Crystal  Symmetry  Case  Method  Remark  Result
Si  -  Nb at an interstitial site, charge +1, spin 1, about C3v symmetry, nucleus: Si with 4 Si at 2.33 to 2.46 Å and 1 Nb at 2.44 Å, 2.44 Å from the atom with the most spin  HSE06  sensitive to the k-mesh; rough, as it's sensitive to the k-mesh; the isotropic part lacks core polarization  principal ²⁹Si hyperfine value (smallest in size) 13.1 MHz; principal ²⁹Si hyperfine value (middle in size) 13.1 MHz; principal ²⁹Si hyperfine value (largest in size) 13.1 MHz
amorphous oxide of Ga and Zn in the atomic ratio 2:1  -  O atom (bonded to 3 Ga; 2.85 Å from the defect) at an O vacancy holding two H (charge 0; as two H on metals; the missing O was bonded to 3 Ga; nearest metals Ga at 1.9 Å, Ga at 2.0 Å, Ga at 2.4 Å, Ga at 3.3 Å and Ga at 3.4 Å)  r2SCAN  such values missed their lab check; a learned potential made the glass  quadrupole coupling C_Q of ¹⁷O 5.98 MHz; field-gradient asymmetry η 0.60
trigonal W2C  P-31m, #162  substitutional Cu impurity at the W site, rich limits set by the pure elements or spontaneous vacancies, ignoring other compounds  RPBE on r2SCAN geometries  not checked against measurements  solution energy (W-rich, Cu from bulk Cu) 1.12 eV; solution energy (C-rich, Cu from bulk Cu) 1.07 eV
clean (0001) surface of ruthenium  -  methoxo(methyl)bis(methylcyclopentadienyl)hafnium adsorbed on a full inhibitor layer of bis(dimethylamino)dimethylsilane (bound by SiMe2(NMe2)2 → SiC6H17N2* + ½ H2; 1.9 per nm²), less one molecule per cell,, 1.57 nm² cell, gas at 10 Pa  transition-state theory on r2SCAN+rVV10  not checked against measurements; with estimated vibrations  log10 of the equilibrium fractional coverage by the intact molecule, ignoring reactions (250 °C) -2.2
amorphous oxide of In and Zn in the atomic ratio 1:2  -  O atom (bonded to 2 In and 2 Zn; 3.34 Å from the defect) at an O vacancy (charge 0; the missing O was bonded to 2 In and 2 Zn; nearest metals In at 1.5 Å, Zn at 1.9 Å, In at 2.6 Å, Zn at 3.0 Å and Zn at 3.0 Å)  HSE06 on r2SCAN geometries  such values missed their lab check; a learned potential made the glass  quadrupole coupling C_Q of ¹⁷O 2.41 MHz
reactant complex of the gas-phase reaction Al(CH3CH(CH3)O)(CH3)2 + cyclo[OSiH2OSiH2OSiH2] → Al(OSiH2OSiH2OSiH2CH3)(CH3CH(CH3)O)(CH3)  -  singlet; second reactant: a molecular model of a siloxane ring of three Si; surface modeled: silica  PW6B95-D3(BJ)//ωB97X-D3(BJ)  not checked against measurements  enthalpy at 298 K relative to the separated reactants -98.0 kJ/mol
added oxygen atom in amorphous TaC  -  in one cell, at the most stable site, with nearby atoms Ta 2.02, Ta 2.09, Ta 2.10, Ta 2.10 Å away  r2SCAN  a most stable site has a host atom moved to another place, and a lower one may have been missed; a learned potential made the glass  vibrational frequency of O in the fixed host (lowest of three modes) 496 cm⁻¹; vibrational frequency of O in the fixed host (middle of three modes) 531 cm⁻¹; vibrational frequency of O in the fixed host (highest of three modes) 644 cm⁻¹
aqueous complexation reaction [Ni(H2O)6]2+ + C2H3N3 = [Ni(C2H3N3)(H2O)5]2+ + H2O  -  ligand, in any protonation state: 1,2,3-triazole  PBE0-D3(BJ)/SMD//B3LYP-D4 with 12 explicit outer waters  the same calculation in ωB97M-V/SMD missed its lab check; the method's mean absolute error on like measurements is 2.2 log units  log10 of the binding constant at 25 °C 1.9
gaseous HfCpMe  -  name: (cyclopentadienyl)(methyl)hafnium  B2GP-PLYP-D3(BJ)//ωB97X-D3(BJ)  not checked against measurements; spin-contaminated  vertical electron affinity 0.38 eV; adiabatic electron affinity 0.42 eV; anion vertical detachment energy 0.42 eV
In2O3 (amorphous)  -  O atom (bonded to 4 In; 2.72 Å from the defect) at interstitial H (charge -1; as H on metal; nearest metals In at 1.9 Å, In at 2.0 Å, In at 2.9 Å, In at 3.0 Å and In at 3.2 Å)  HSE06 on r2SCAN geometries  such values missed their lab check; a learned potential made the glass; usually not the lowest form at this charge; the sign means little, as η is near 1  quadrupole coupling C_Q of ¹⁷O 0.71 MHz
elementary step acacH* → acac* + H* on the (111) surface of molybdenum  -  Hacac: acetylacetone (enol), acac: acetylacetonate  RPBE//rev-vdW-DF2  not checked against measurements  reaction energy (each species adsorbed separately) -1.07 eV
an isolated pair of neutral Si and Zn atoms  -  lowest electronic state found, relative to the separate atoms  scalar-relativistic ωB97M-V  not checked against measurements  interaction energy (1.8 Å apart) 1.412 eV; interaction energy (2 Å apart) -0.052 eV; interaction energy (2.2 Å apart) -0.591 eV
gaseous Sn(CH2tBu)Cl3  -  name: trichloro(neopentyl)tin  ωB97M-V without VV10//ωB97X-D3(BJ)  not checked against measurements  mean static electronic polarizability 21.1 Å³
tetragonal (P42/nmc) Hf0.5Zr0.5O2 with Pb on 9.38% of the cation sites and compensating vacancies on 4.69% of the O sites  -  stress-free, one quasi-random Zr15Hf14Pb3O61 cell  HSE06  not checked against measurements; the tetragonal cell is distorted, and is tetragonal only on average  mean optical permittivity 4.66
interstitial H near the pseudomorphic Al0.25Ga0.75N/GaN(0001) interface  -  2.5 Å into the GaN from interface 2, the N face, (000-1), of GaN against Al0.25Ga0.75N, bonded to 1 N at charge +1, bonded to 3 Ga at charge -1  HSE06  one site in one model; this method missed its lab check; includes rebonding  mass-weighted displacement ΔQ between the charge states (+1/-1) 7.7 amu^½ Å
SbO2⁻ + OH dissociation channel of gas-phase SbO2(OH)⁻  -  -  ωB97M-V//ωB97X-D3(BJ)  not checked against measurements  dissociation energy at 0 K 2.28 eV
Ti on Se's site in free-standing monolayer 1T-PtSe2  -  -  rev-vdW-DF2  -  most stable charge with Fermi level in mid gap 0.00 e
amorphous indium gallium zinc oxide with an atomic ratio of In:Ga:Zn = 3:1:1  -  O atom (bonded to 3 In; 3.06 Å from the defect) at an O vacancy (charge 0; the missing O was bonded to 4 In; nearest metals In at 1.9 Å, In at 2.0 Å, In at 2.6 Å, In at 2.6 Å and In at 3.6 Å)  LAK on r2SCAN geometries  such values missed their lab check; a learned potential made the glass  quadrupole coupling C_Q of ¹⁷O 4.87 MHz
gaseous NiCl2(NMe3)  -  name: dichloro(trimethylamine)nickel  PBE0-D3(BJ)//ωB97X-D3(BJ)  the singlet is spin-contaminated, so the true gap is probably about twice this  electronic energy of the singlet relative to the triplet 0.45 eV
amorphous HfO2 with 6.7 F per nm²  -  reaction Hf* + 4 F* + 2 Hacac(g) → Hf vacancy + HfF2(acac)2(g) + 2 HF(g) at a top Hf atom (originally bonded to 5 F and 1 O), 1.19 nm² cell  RPBE//r2SCAN+rVV10  r2SCAN+rVV10 missed its lab check on which materials etch; one patch of a glass that a learned potential made; the surface is metastable, as it has a lower form  overall reaction energy per atom removed 1.70 eV
Hf0.5Zr0.5O2 in the monoclinic P21/c phase, Ta substituting on 6.25% of cation sites and N on 3.12% of anion sites  -  stress-free, one quasi-random Hf15Zr15Ta2O62N2 cell  HSE06  not checked against measurements  shortest edge of the pseudocubic cell 5.130 Å; middle edge of the pseudocubic cell 5.173 Å; longest edge of the pseudocubic cell 5.311 Å
monoclinic (P21/c) HfO2 with Gd on 6.25% of the cation sites and compensating vacancies on 1.56% of the O sites  -  clamped to the polar phase's (111) plane at +2% biaxial strain, in its own lowest orientation, one quasi-random Hf30Gd2O63 cell  r2SCAN+rVV10  -  mean Bader charge of Gd 2.20 e; mean Bader charge of Hf 2.71 e; mean Bader charge of O -1.36 e
rhombohedral ZnInGaO4  R3m, #160  substitutional N impurity at the O site, ordered model, (3 Ga + 1 Zn)-coordinated O site, charge -1, no free-carrier scattering, 1e20 defects/cm³  r2SCAN + T-matrix and Boltzmann transport  this method missed its lab check on dopants that give free carriers; the defect's scattering is probably a little low; the real, disordered material conducts heat much less well  mean phonon-defect scattering rate from the force-constant change alone (0.5 THz) 0.0046 ns⁻¹; mean phonon-defect scattering rate from the force-constant change alone (1 THz) 0.068 ns⁻¹; mean phonon-defect scattering rate from the force-constant change alone (1.5 THz) 0.35 ns⁻¹; mean phonon-defect scattering rate from the force-constant change alone (2 THz) 1.7 ns⁻¹; mean phonon-defect scattering rate from the force-constant change alone (3 THz) 16 ns⁻¹; mean phonon-defect scattering rate from the force-constant change alone (4 THz) 13 ns⁻¹
CsCl-type NiAl  -  substitutional Sc impurity at the Ni site  RPBE  not checked against measurements  isotropic principal value of the elastic dipole (positive if it expands the crystal) 13.8 eV